First-principles data

| Crystal | Space group | Theory | K_0 [GPa] |
|---|---|---|---|
| Si6Ge5C | No. 157 | GFN1-xTB (tight binding) | 91 |
| Cd6Se5Te | P31m | bond-order (force field) | 43 |